Formula & Symmetry & Case & Theory & E$_{vac}$ − E$_{VBM}$ [eV] \\
\hline
wurtzite beryllium selenide & No. 186 & (11-20) surface plane, 7.3 Å thick film & LDA & 6.41 \\